Calculated properties

According to r2SCAN+rVV10, Bi1 Sc2 Se6 Tl3 [C2/m, no. 12] has an electron DOS mass m_de of 0.52 mₑ, an effective density of states in the conduction band at 300 K of 9.4e+18 per cm³, a spacing of the two lowest CBs of 0.72 eV, an effective hole mass of 0.30 mₑ, a hole DOS effective mass of 0.33 mₑ and a N_V (300 K) of 4.8e+18 per cm³.